Relaxed structures from a DFT study of Li on Al's site next to Li on Al's site in AlN (P63mc)

They can include metastable forms and reference structures, such as a clean host or a free molecule. Learned potentials proposed many of the starting structures, and made any amorphous part.

A periodic cell (Al148Li2N150, charge -1, net moment 1 μB), relaxed in DD-r2SCAN (23.6% exact exchange):
300
Lattice="15.468 0 0 -7.734 13.3956 0 0 0 14.8518" pbc="T T T"
Al 2.949 1.745 0.025
Al 12.343 1.796 0.005
Al -0.106 1.85 0.023
Al 4.661 4.436 0.001
Al -1.566 4.484 0.005
Al 10.809 4.463 0.003
Al -3.07 7.122 0.002
Al 0.019 7.126 0.003
Al 3.1 7.136 0.003
Al 9.269 7.125 0.003
Al -1.488 9.843 0.001
Al 4.647 9.822 -0.001
Al 7.737 9.846 0.009
Al -6.245 12.659 0.022
Li 6.382 1.865 0.086
Al -4.599 9.572 0.098
Li -2.783 12.44 0.208
N -0.026 1.8 1.911
N 3.078 1.769 1.887
N 9.28 1.788 1.895
N 12.366 1.795 1.898
N -1.558 4.475 1.896
N 1.545 4.454 1.889
N 4.628 4.467 1.897
N 7.732 4.473 1.894
N 10.822 4.476 1.895
N 0.005 7.131 1.895
N 3.095 7.141 1.896
N 6.188 7.147 1.892
N -3.096 7.157 1.892
N 9.283 7.161 1.89
N -4.637 9.838 1.891
N -1.531 9.811 1.9
N 1.56 9.812 1.893
N 4.648 9.823 1.891
N 7.738 9.832 1.894
N -6.188 12.513 1.887
N 0.017 12.484 1.901
N 3.107 12.504 1.892
N 6.195 12.509 1.888
N 6.166 1.775 2.025
N -3.08 12.489 2.075
Al 1.532 0.906 2.496
Al 4.658 0.875 2.502
Al 7.705 0.889 2.453
Al 10.813 0.895 2.473
Al 13.903 0.898 2.486
Al 6.18 3.543 2.461
Al -0.009 3.585 2.485
Al 3.101 3.561 2.472
Al 9.266 3.566 2.469
Al 12.363 3.578 2.479
Al 1.554 6.242 2.475
Al 4.642 6.242 2.473
Al 7.73 6.244 2.475
Al -1.546 6.257 2.483
Al 10.825 6.255 2.48
Al -3.06 8.939 2.498
Al 0.015 8.925 2.474
Al 3.1 8.926 2.475
Al 6.187 8.928 2.476
Al 9.266 8.934 2.498
Al -4.617 11.647 2.497
Al -1.536 11.615 2.497
Al 1.552 11.608 2.468
Al 4.643 11.611 2.472
Al 7.734 11.618 2.481
N 1.532 0.895 4.377
N 4.614 0.903 4.415
N 7.751 0.882 4.374
N 10.83 0.893 4.367
N 13.912 0.894 4.373
N -0.007 3.58 4.373
N 3.087 3.571 4.366
N 6.188 3.597 4.376
N 9.28 3.576 4.367
N 12.37 3.577 4.37
N 1.549 6.247 4.366
N -1.551 6.256 4.371
N 4.641 6.255 4.368
N 7.739 6.26 4.368
N 10.826 6.257 4.37
N -3.097 8.932 4.375
N 0.01 8.919 4.367
N 3.102 8.926 4.367
N 6.192 8.932 4.368
N 9.28 8.931 4.374
N -4.671 11.593 4.392
N -1.52 11.589 4.403
N 1.564 11.6 4.364
N 4.647 11.607 4.364
N 7.729 11.611 4.369
Al 6.19 1.79 4.901
Al 9.276 1.784 4.943
Al 4.643 4.464 4.946
Al 7.73 4.467 4.948
Al 3.097 7.142 4.95
Al 1.554 9.821 4.946
Al -3.091 12.498 4.908
Al 0.018 12.503 4.945
Al 3.097 12.502 4.945
Al -0.013 1.792 4.953
Al 3.087 1.79 4.962
Al 12.365 1.789 4.952
Al -1.554 4.47 4.955
Al 1.548 4.464 4.951
Al 10.82 4.466 4.951
Al -3.096 7.146 4.96
Al 0.005 7.14 4.952
Al 6.188 7.143 4.95
Al 9.278 7.144 4.959
Al -4.643 9.823 4.967
Al -1.533 9.816 4.956
Al 4.643 9.823 4.95
Al 7.732 9.826 4.958
Al -6.195 12.504 4.962
Al 6.182 12.504 4.953
N -0.013 1.792 6.841
N 3.079 1.793 6.848
N 6.192 1.79 6.817
N 9.284 1.791 6.838
N 12.369 1.791 6.842
N -1.553 4.47 6.845
N 1.543 4.466 6.841
N 4.636 4.466 6.841
N 7.735 4.471 6.843
N 10.825 4.471 6.842
N -3.096 7.144 6.849
N 0.002 7.138 6.842
N 3.094 7.142 6.842
N 6.188 7.146 6.843
N -1.543 9.802 6.84
N 1.553 9.818 6.837
N 4.644 9.823 6.843
N 7.735 9.823 6.848
N -6.198 12.506 6.848
N -3.093 12.494 6.827
N 0.018 12.502 6.834
N 3.101 12.503 6.837
N 6.184 12.504 6.842
N 9.279 7.148 6.85
N -4.642 9.816 6.852
Al 1.536 0.901 7.418
Al 4.646 0.897 7.384
Al 7.73 0.896 7.408
Al 10.821 0.893 7.423
Al 13.911 0.896 7.424
Al -0.005 3.578 7.424
Al 3.091 3.576 7.424
Al 6.187 3.564 7.415
Al 9.277 3.572 7.423
Al 12.367 3.575 7.427
Al 1.549 6.249 7.428
Al 4.641 6.248 7.426
Al 7.732 6.249 7.431
Al -1.547 6.254 7.429
Al 10.825 6.251 7.433
Al -3.092 8.93 7.432
Al 0.009 8.925 7.423
Al 3.096 8.928 7.426
Al 6.187 8.928 7.43
Al 9.281 8.931 7.439
Al -4.641 11.612 7.405
Al -1.532 11.603 7.382
Al 1.554 11.608 7.419
Al 4.639 11.61 7.428
Al 7.727 11.611 7.427
N 1.529 0.903 9.302
N 4.638 0.897 9.283
N 7.726 0.895 9.301
N 10.822 0.892 9.311
N 13.909 0.895 9.313
N -0.008 3.581 9.313
N 3.088 3.575 9.31
N 6.185 3.564 9.312
N 9.279 3.574 9.31
N 12.367 3.577 9.316
N 1.55 6.247 9.318
N 4.643 6.249 9.315
N -1.55 6.257 9.32
N 7.734 6.253 9.321
N 10.825 6.255 9.324
N -3.098 8.935 9.325
N 0.012 8.922 9.31
N 3.1 8.926 9.316
N 6.19 8.929 9.322
N 9.284 8.936 9.335
N -4.648 11.612 9.299
N -1.518 11.59 9.259
N 1.561 11.603 9.304
N 4.642 11.608 9.319
N 7.725 11.61 9.315
Al -3.057 12.489 9.803
Al -0.016 1.795 9.892
Al 3.088 1.784 9.869
Al 6.182 1.777 9.908
Al 9.269 1.784 9.899
Al 12.36 1.789 9.9
Al -1.555 4.469 9.9
Al 1.546 4.462 9.903
Al 4.642 4.458 9.901
Al 7.728 4.457 9.902
Al 10.817 4.465 9.905
Al -3.096 7.149 9.905
Al 0.006 7.143 9.903
Al 3.098 7.14 9.904
Al 6.185 7.14 9.907
Al 9.277 7.144 9.909
Al -4.636 9.839 9.902
Al -1.531 9.824 9.886
Al 1.553 9.823 9.902
Al 4.641 9.823 9.905
Al 7.73 9.828 9.905
Al -6.197 12.516 9.869
Al 0.009 12.5 9.882
Al 3.092 12.503 9.904
Al 6.181 12.508 9.903
N -3.02 12.457 11.649
N 0.023 12.493 11.749
N -0.032 1.804 11.774
N 3.075 1.771 11.762
N 6.147 1.753 11.819
N 9.27 1.791 11.777
N 12.358 1.795 11.788
N -1.561 4.475 11.789
N 1.545 4.454 11.796
N 4.63 4.456 11.78
N 7.728 4.459 11.782
N 10.817 4.474 11.795
N 0.007 7.134 11.791
N 3.098 7.138 11.791
N 6.186 7.143 11.798
N -3.099 7.157 11.797
N 9.281 7.16 11.802
N -1.529 9.801 11.766
N 1.558 9.816 11.789
N 4.647 9.823 11.795
N 7.738 9.833 11.799
N -4.633 9.874 11.831
N -6.198 12.527 11.756
N 3.102 12.504 11.791
N 6.19 12.51 11.796
Al -4.583 11.708 12.245
Al 4.606 0.793 12.267
Al 1.506 0.92 12.371
Al 7.728 0.87 12.419
Al 10.806 0.896 12.382
Al 13.899 0.905 12.375
Al -0.016 3.583 12.375
Al 3.101 3.551 12.367
Al 6.176 3.553 12.421
Al 9.265 3.564 12.381
Al 12.361 3.577 12.377
Al 1.555 6.242 12.377
Al 4.641 6.233 12.386
Al 7.729 6.238 12.38
Al -1.546 6.258 12.37
Al 10.825 6.255 12.378
Al -3.072 8.95 12.361
Al 0.013 8.925 12.381
Al 3.099 8.924 12.38
Al 6.19 8.928 12.381
Al 9.287 8.95 12.365
Al -1.503 11.595 12.383
Al 1.549 11.61 12.386
Al 4.641 11.612 12.379
Al 7.745 11.625 12.364
N 3.887 0.279 14.012
N -4.528 12.454 14.029
N 7.833 0.813 14.236
N 6.177 3.665 14.24
N -1.401 11.523 14.205
N 10.839 0.896 14.268
N 13.876 0.905 14.268
N 1.366 0.997 14.26
N 3.1 3.511 14.263
N -0.031 3.611 14.267
N 9.279 3.575 14.269
N 12.364 3.586 14.271
N 1.561 6.228 14.268
N -1.542 6.257 14.263
N 4.63 6.252 14.273
N 7.743 6.268 14.267
N 10.831 6.266 14.274
N -3.064 8.928 14.263
N 0.031 8.888 14.27
N 3.112 8.917 14.269
N 6.207 8.936 14.272
N 9.301 8.96 14.269
N 1.605 11.577 14.269
N 4.666 11.606 14.269
N 7.781 11.629 14.264
Al 9.254 1.762 14.844
Al 1.552 4.446 14.848
Al 7.704 4.448 14.845
Al 6.183 7.134 14.849
Al 1.564 9.814 14.849
Al 0.025 12.49 14.837
Al 3.104 12.505 14.848
Al 6.19 12.517 14.848

A periodic cell (Al148Li2N150, charge -2, net moment 2 μB), relaxed in DD-r2SCAN (23.6% exact exchange):
300
Lattice="15.468 0 0 -7.734 13.3956 0 0 0 14.8518" pbc="T T T"
Al 0 1.787 0
Al 3.093 1.787 -0.001
Al 6.186 1.785 0
Al 9.279 1.786 -0.001
Al 12.374 1.786 -0.001
Al 1.547 4.465 -0.001
Al 3.092 7.144 0
Al 1.546 9.823 0.002
Al 4.639 9.823 -0.001
Al -0.002 12.503 0.002
Al 3.092 12.502 0.002
Al 6.186 12.503 -0.001
N 0 1.787 1.892
N 3.093 1.787 1.891
N 6.187 1.784 1.89
N 9.28 1.782 1.888
N 12.374 1.784 1.89
N -1.545 4.464 1.887
N 1.547 4.465 1.891
N 4.638 4.464 1.886
N 7.731 4.46 1.883
N 10.83 4.457 1.878
N -3.086 7.147 1.878
N 0.002 7.145 1.889
N 3.091 7.146 1.89
N 6.181 7.145 1.883
N 9.277 7.143 1.862
N -4.635 9.829 1.878
N -1.544 9.826 1.888
N 1.546 9.824 1.893
N 4.635 9.825 1.888
N 7.727 9.83 1.878
N -6.188 12.506 1.887
N -3.092 12.505 1.889
N 0 12.503 1.893
N 3.092 12.502 1.892
N 6.185 12.505 1.89
Al 10.827 6.249 2.438
Al 9.278 8.931 2.438
Al 1.547 0.893 2.477
Al 4.642 0.895 2.477
Al 7.734 0.896 2.48
Al 10.825 0.894 2.477
Al 13.92 0.893 2.476
Al 0 3.573 2.477
Al 3.096 3.574 2.479
Al 6.188 3.575 2.478
Al 9.278 3.573 2.471
Al 12.373 3.572 2.471
Al 7.731 6.25 2.462
Al -1.547 6.251 2.469
Al 1.549 6.252 2.477
Al 4.643 6.252 2.478
Al -3.095 8.93 2.464
Al -0.001 8.93 2.476
Al 3.095 8.93 2.48
Al 6.187 8.929 2.471
Al -4.641 11.61 2.469
Al -1.548 11.61 2.476
Al 1.546 11.61 2.479
Al 4.64 11.608 2.477
Al 7.733 11.609 2.471
N 9.286 3.57 4.349
N 10.836 6.246 4.327
N 6.187 8.937 4.349
N 9.28 8.941 4.327
N 1.547 0.894 4.367
N 4.64 0.894 4.366
N 7.734 0.894 4.368
N 10.828 0.892 4.364
N 13.922 0.894 4.365
N 0.001 3.573 4.367
N 3.093 3.572 4.368
N 6.183 3.572 4.357
N 12.379 3.571 4.359
N -1.543 6.249 4.358
N 4.638 6.248 4.357
N 1.547 6.251 4.366
N 7.734 6.252 4.358
N -3.093 8.931 4.352
N 0 8.931 4.365
N 3.094 8.931 4.368
N -4.641 11.614 4.358
N -1.547 11.61 4.365
N 1.546 11.61 4.368
N 4.64 11.611 4.364
N 7.734 11.615 4.359
Al 10.823 4.465 4.943
Al -3.097 7.142 4.938
Al 9.282 7.146 4.869
Al -4.644 9.823 4.938
Al 7.731 9.82 4.943
Al 0 1.786 4.953
Al 3.095 1.788 4.955
Al 6.188 1.795 4.96
Al 9.281 1.795 4.96
Al 12.373 1.788 4.952
Al -1.549 4.466 4.953
Al 1.549 4.466 4.955
Al 4.648 4.47 4.958
Al 7.737 4.465 4.992
Al 0 7.143 4.952
Al 3.101 7.141 4.96
Al 6.188 7.148 4.992
Al -1.551 9.822 4.951
Al 1.548 9.822 4.955
Al 4.648 9.82 4.96
Al -6.188 12.501 4.953
Al -3.095 12.504 4.952
Al -0.001 12.505 4.955
Al 3.095 12.504 4.954
Al 6.187 12.502 4.952
N 9.506 7.275 6.747
N 0 1.787 6.843
N 3.091 1.786 6.845
N 6.176 1.77 6.845
N 9.295 1.765 6.845
N 12.378 1.781 6.84
N 7.747 4.361 6.819
N 10.834 4.448 6.822
N -1.547 4.464 6.844
N 1.545 4.463 6.845
N 4.638 4.465 6.845
N -3.077 7.148 6.818
N -0.001 7.145 6.839
N 3.073 7.144 6.845
N 6.103 7.209 6.819
N -4.629 9.837 6.818
N -1.547 9.824 6.84
N 1.544 9.824 6.844
N 4.629 9.847 6.845
N 7.722 9.838 6.822
N -6.189 12.504 6.844
N -3.094 12.502 6.839
N -0.001 12.5 6.844
N 3.093 12.503 6.843
N 6.184 12.509 6.84
Al 1.546 0.893 7.431
Al 4.639 0.892 7.43
Al 7.735 0.9 7.424
Al 10.831 0.89 7.43
Al 13.921 0.893 7.43
Al -0.001 3.573 7.431
Al 3.101 3.577 7.429
Al 6.213 3.583 7.42
Al 9.268 3.576 7.427
Al 12.37 3.567 7.435
Li 7.679 6.22 7.402
Al -1.545 6.253 7.435
Al 1.545 6.252 7.43
Al 4.663 6.269 7.42
Al -3.102 8.926 7.428
Al -0.002 8.93 7.427
Al 3.099 8.929 7.424
Al 6.184 8.918 7.427
Al -4.639 11.611 7.435
Al -1.549 11.609 7.427
Al 1.547 11.61 7.427
Al 4.639 11.614 7.43
Al 7.727 11.609 7.435
Al 10.886 6.207 7.488
Al 9.271 9.003 7.488
N 1.547 0.896 9.32
N 4.639 0.892 9.321
N 7.735 0.887 9.32
N 10.832 0.883 9.323
N 13.922 0.894 9.32
N 9.294 3.548 9.326
N 12.388 3.543 9.322
N 0.002 3.571 9.32
N 3.093 3.572 9.322
N 6.178 3.551 9.32
N 10.951 6.174 9.291
N -1.519 6.255 9.321
N 1.545 6.251 9.321
N 4.617 6.255 9.32
N -3.089 8.933 9.315
N 0.001 8.933 9.319
N 3.089 8.935 9.32
N 6.173 8.954 9.326
N 9.275 9.076 9.291
N -4.624 11.633 9.321
N -1.544 11.61 9.319
N 1.546 11.609 9.319
N 4.634 11.619 9.323
N 7.715 11.637 9.322
N 7.626 6.189 9.415
Al -0.001 1.786 9.902
Al 3.095 1.787 9.901
Al 6.186 1.781 9.899
Al 9.287 1.781 9.902
Al 12.376 1.78 9.906
Al 7.741 4.425 9.907
Al -1.554 4.468 9.897
Al 1.548 4.466 9.901
Al 4.651 4.472 9.895
Al 10.833 4.477 9.901
Al -3.108 7.13 9.898
Al 0.003 7.146 9.905
Al 3.088 7.146 9.899
Al 6.156 7.172 9.907
Li 9.349 7.184 9.859
Al -4.66 9.819 9.898
Al -1.555 9.819 9.899
Al 1.545 9.824 9.901
Al 4.639 9.832 9.902
Al 7.746 9.823 9.901
Al -6.188 12.496 9.897
Al -3.091 12.505 9.905
Al -0.001 12.501 9.901
Al 3.091 12.502 9.906
Al 6.183 12.508 9.906
N 0 1.786 11.795
N 3.093 1.786 11.794
N 6.184 1.778 11.794
N 9.281 1.776 11.797
N 12.375 1.78 11.8
N 7.732 4.443 11.805
N 10.832 4.449 11.802
N -1.545 4.464 11.793
N 1.546 4.465 11.794
N 4.638 4.464 11.793
N -3.087 7.145 11.798
N 0.002 7.146 11.798
N 3.085 7.146 11.795
N 6.166 7.154 11.805
N -4.637 9.83 11.798
N -1.546 9.824 11.794
N 1.543 9.825 11.795
N 4.631 9.83 11.797
N 7.722 9.836 11.802
N -6.188 12.506 11.793
N -3.092 12.504 11.798
N -0.001 12.5 11.795
N 3.09 12.501 11.798
N 6.182 12.507 11.8
N 9.263 7.134 11.913
Al 10.799 6.259 12.344
Al 9.273 8.902 12.344
Al 1.547 0.892 12.374
Al 4.64 0.892 12.377
Al 7.733 0.892 12.375
Al 10.827 0.892 12.378
Al 13.921 0.893 12.38
Al -0.002 3.573 12.374
Al 3.095 3.573 12.373
Al 6.186 3.569 12.374
Al 9.284 3.572 12.374
Al 12.372 3.573 12.373
Al -1.553 6.253 12.371
Al 1.545 6.252 12.377
Al 4.637 6.253 12.374
Al 7.74 6.256 12.356
Al -3.102 8.926 12.368
Al -0.004 8.93 12.376
Al 3.092 8.931 12.375
Al 6.188 8.934 12.374
Al -4.643 11.604 12.371
Al -1.549 11.607 12.376
Al 1.544 11.609 12.378
Al 4.639 11.61 12.378
Al 7.733 11.608 12.373
N 1.546 0.896 14.267
N 4.638 0.893 14.269
N 7.732 0.89 14.268
N 10.827 0.89 14.271
N 13.922 0.894 14.271
N 0.002 3.571 14.267
N 3.091 3.571 14.266
N 6.179 3.564 14.267
N 9.28 3.566 14.269
N 12.381 3.565 14.267
N -1.54 6.249 14.266
N 4.629 6.249 14.267
N 7.707 6.236 14.274
N 10.843 6.24 14.27
N 1.545 6.25 14.269
N -3.091 8.932 14.265
N 0 8.931 14.269
N 3.089 8.931 14.268
N 6.18 8.933 14.269
N 9.278 8.95 14.27
N -4.64 11.617 14.266
N -1.546 11.61 14.269
N 1.545 11.609 14.271
N 4.638 11.611 14.271
N 7.731 11.619 14.267
Al -1.547 4.465 14.847
Al 4.64 4.465 14.849
Al 7.729 4.464 14.844
Al 10.829 4.464 14.838
Al -3.095 7.141 14.836
Al -0.001 7.144 14.849
Al 6.183 7.141 14.844
Al 9.274 7.141 14.787
Al -4.644 9.824 14.836
Al -1.55 9.822 14.848
Al 7.733 9.826 14.838
Al -6.188 12.503 14.847
Al -3.095 12.503 14.849

A periodic cell (Al148Li2N150, charge -3, net moment 1 μB), relaxed in DD-r2SCAN (23.6% exact exchange):
300
Lattice="15.468 0 0 -7.734 13.3956 0 0 0 14.8518" pbc="T T T"
Al -0.001 1.787 0
Al 3.092 1.787 0
Al 6.186 1.787 0
Al 1.546 4.465 0
Al 3.093 7.144 0
Al 1.546 9.823 0.002
Al -0.002 12.504 0.002
Al 3.093 12.503 0.002
N 9.278 7.144 1.844
N 0 1.787 1.891
N 3.092 1.787 1.891
N 6.186 1.785 1.889
N 9.279 1.783 1.886
N 12.374 1.785 1.889
N -1.546 4.465 1.885
N 1.546 4.465 1.891
N 4.638 4.465 1.884
N 7.732 4.462 1.878
N 10.828 4.459 1.873
N -3.088 7.147 1.873
N 0.001 7.145 1.888
N 3.091 7.146 1.889
N 6.182 7.145 1.878
N -4.636 9.828 1.873
N -1.545 9.826 1.887
N 1.547 9.824 1.893
N 4.636 9.825 1.886
N 7.728 9.829 1.873
N -6.188 12.505 1.885
N -3.093 12.505 1.888
N 0 12.504 1.893
N 3.092 12.503 1.892
N 6.185 12.505 1.889
Al 10.818 6.255 2.45
Al 9.278 8.922 2.45
Al 1.547 0.891 2.478
Al 4.642 0.895 2.479
Al 7.734 0.898 2.481
Al 10.825 0.897 2.478
Al 13.919 0.893 2.477
Al -0.003 3.575 2.478
Al 3.097 3.575 2.48
Al 6.191 3.579 2.48
Al 9.278 3.579 2.473
Al 12.369 3.577 2.473
Al -1.553 6.254 2.472
Al 1.548 6.253 2.479
Al 4.647 6.253 2.48
Al 7.74 6.256 2.474
Al -3.099 8.928 2.468
Al -0.002 8.93 2.477
Al 3.097 8.929 2.481
Al 6.19 8.926 2.473
Al -4.642 11.605 2.472
Al -1.549 11.609 2.477
Al 1.546 11.61 2.48
Al 4.641 11.607 2.478
Al 7.734 11.604 2.473
N 9.284 3.571 4.348
N 10.837 6.246 4.324
N 6.187 8.936 4.348
N 9.28 8.942 4.324
N 1.546 0.894 4.367
N 4.64 0.894 4.365
N 7.734 0.895 4.369
N 10.828 0.893 4.365
N 13.921 0.894 4.365
N 0 3.573 4.367
N 3.091 3.572 4.367
N 6.182 3.573 4.356
N 12.378 3.571 4.358
N 4.637 6.248 4.356
N -1.543 6.25 4.356
N 1.547 6.252 4.365
N 7.739 6.255 4.353
N -3.093 8.932 4.352
N 0 8.931 4.365
N 3.095 8.931 4.369
N -4.64 11.615 4.356
N -1.547 11.611 4.365
N 1.546 11.61 4.369
N 4.64 11.611 4.365
N 7.734 11.615 4.358
Al 10.82 4.477 4.949
Al 7.739 9.812 4.949
Al -0.001 1.787 4.954
Al 3.095 1.787 4.956
Al 6.188 1.799 4.962
Al 9.281 1.802 4.963
Al 12.372 1.792 4.954
Al -1.553 4.47 4.955
Al 1.548 4.467 4.956
Al 4.649 4.471 4.96
Al 7.739 4.479 5
Al -3.107 7.141 4.954
Al -0.004 7.142 4.955
Al 3.104 7.14 4.962
Al 6.201 7.143 5
Al 9.292 7.152 4.986
Al -4.651 9.815 4.954
Al -1.555 9.82 4.954
Al 1.549 9.821 4.957
Al 4.653 9.817 4.963
Al -6.187 12.497 4.955
Al -3.098 12.502 4.955
Al -0.002 12.507 4.957
Al 3.096 12.505 4.956
Al 6.19 12.499 4.954
N 0 1.787 6.844
N 3.088 1.786 6.845
N 6.171 1.767 6.846
N 9.296 1.766 6.846
N 12.38 1.785 6.841
N 7.735 4.347 6.823
N -1.544 4.463 6.844
N 1.543 4.462 6.845
N 4.631 4.461 6.846
N 10.834 4.454 6.822
N -3.054 7.149 6.824
N 0.003 7.144 6.841
N 3.068 7.142 6.846
N 6.084 7.206 6.823
N 9.419 7.225 6.787
N -1.541 9.828 6.84
N 1.546 9.825 6.845
N 4.63 9.848 6.846
N 7.726 9.836 6.822
N -4.618 9.857 6.824
N -6.188 12.508 6.844
N -3.093 12.507 6.841
N 0 12.503 6.845
N 3.094 12.504 6.843
N 6.188 12.509 6.841
Al 1.545 0.89 7.431
Al 4.638 0.891 7.43
Al 7.735 0.905 7.423
Al 10.831 0.895 7.429
Al 13.92 0.894 7.43
Al -0.004 3.573 7.431
Al 3.099 3.576 7.43
Al 6.21 3.584 7.421
Al 9.267 3.591 7.421
Al 12.361 3.582 7.433
Al -1.551 6.256 7.436
Al 1.543 6.252 7.43
Al 4.662 6.267 7.421
Li 7.799 6.29 7.358
Al -3.108 8.923 7.419
Al -0.003 8.929 7.426
Al 3.103 8.927 7.423
Al 6.196 8.911 7.421
Al -4.64 11.605 7.436
Al -1.55 11.61 7.426
Al 1.548 11.611 7.426
Al 4.643 11.613 7.429
Al 7.735 11.594 7.433
Al 10.812 6.27 7.454
Al 9.289 8.909 7.454
N 1.545 0.897 9.322
N 4.637 0.892 9.323
N 7.735 0.887 9.321
N 10.832 0.883 9.323
N 13.921 0.894 9.321
N 6.17 3.543 9.322
N 9.292 3.548 9.324
N 12.389 3.543 9.321
N 0.002 3.57 9.322
N 3.09 3.571 9.323
N 10.957 6.178 9.278
N -1.513 6.254 9.324
N 1.543 6.251 9.323
N 4.606 6.253 9.322
N -3.084 8.937 9.313
N 0.004 8.934 9.319
N 3.088 8.936 9.321
N 6.171 8.954 9.324
N 9.281 9.081 9.278
N -4.623 11.639 9.324
N -1.542 11.612 9.319
N 1.547 11.61 9.32
N 4.633 11.62 9.323
N 7.715 11.638 9.321
N 7.622 6.188 9.457
Li 9.331 7.175 9.816
Al -0.002 1.786 9.901
Al 3.093 1.786 9.9
Al 6.184 1.78 9.898
Al 9.287 1.785 9.898
Al 12.375 1.783 9.903
Al 7.736 4.424 9.896
Al -1.557 4.47 9.894
Al 1.546 4.466 9.9
Al 4.65 4.472 9.894
Al 10.831 4.489 9.885
Al -3.112 7.13 9.883
Al 0.002 7.147 9.904
Al 3.085 7.146 9.898
Al 6.151 7.168 9.896
Al -4.663 9.816 9.883
Al -1.555 9.82 9.896
Al 1.546 9.825 9.9
Al 4.642 9.831 9.898
Al 7.756 9.816 9.885
Al -6.189 12.493 9.894
Al -3.092 12.505 9.904
Al 0 12.503 9.9
Al 3.092 12.503 9.904
Al 6.184 12.506 9.903
N -0.001 1.787 11.796
N 3.092 1.786 11.795
N 6.183 1.777 11.795
N 9.281 1.775 11.795
N 12.375 1.779 11.798
N 7.729 4.439 11.802
N 10.831 4.45 11.794
N -1.545 4.464 11.792
N 1.545 4.466 11.795
N 4.636 4.464 11.794
N -3.085 7.147 11.792
N 0.003 7.147 11.798
N 3.083 7.147 11.795
N 6.161 7.155 11.802
N -4.635 9.832 11.792
N -1.544 9.826 11.792
N 1.544 9.826 11.795
N 4.63 9.831 11.795
N 7.722 9.836 11.794
N -6.189 12.507 11.792
N -3.09 12.505 11.798
N 0 12.5 11.795
N 3.09 12.501 11.798
N 6.181 12.508 11.798
N 9.263 7.135 11.912
Al 7.74 6.256 12.343
Al 10.799 6.261 12.331
Al 9.274 8.902 12.331
Al 1.546 0.891 12.373
Al 4.639 0.891 12.377
Al 7.733 0.893 12.374
Al 10.826 0.893 12.376
Al 13.92 0.893 12.378
Al -0.004 3.574 12.373
Al 3.094 3.573 12.373
Al 6.187 3.57 12.371
Al 9.284 3.575 12.366
Al 12.369 3.575 12.367
Al -1.556 6.255 12.366
Al 1.544 6.253 12.377
Al 4.637 6.254 12.371
Al -3.104 8.926 12.36
Al -0.004 8.931 12.374
Al 3.092 8.931 12.374
Al 6.19 8.933 12.366
Al -4.643 11.602 12.366
Al -1.549 11.607 12.374
Al 1.545 11.609 12.377
Al 4.639 11.61 12.376
Al 7.733 11.605 12.367
N 1.546 0.896 14.267
N 4.638 0.893 14.269
N 7.732 0.89 14.268
N 10.827 0.891 14.269
N 13.921 0.894 14.27
N 0.001 3.571 14.267
N 3.09 3.571 14.266
N 6.178 3.564 14.265
N 9.279 3.566 14.263
N 12.38 3.566 14.263
N -1.54 6.25 14.263
N 4.628 6.249 14.265
N 7.705 6.236 14.263
N 10.845 6.239 14.259
N 1.545 6.251 14.269
N -3.091 8.933 14.259
N 0 8.932 14.268
N 3.089 8.932 14.268
N 6.181 8.934 14.263
N 9.278 8.953 14.259
N -4.64 11.618 14.263
N -1.546 11.611 14.268
N 1.545 11.61 14.271
N 4.637 11.612 14.269
N 7.73 11.619 14.263
Al 9.279 1.79 14.849
Al -1.55 4.466 14.846
Al 4.64 4.466 14.849
Al 7.729 4.468 14.842
Al 10.828 4.468 14.836
Al -3.099 7.141 14.834
Al -0.003 7.144 14.849
Al 6.186 7.141 14.842
Al 9.274 7.142 14.777
Al -4.647 9.822 14.834
Al -1.552 9.821 14.848
Al 4.642 9.822 14.849
Al 7.736 9.823 14.836
Al -6.189 12.501 14.846
Al -3.096 12.502 14.849
Al 12.373 1.788 14.85
Al 6.187 12.502 14.85
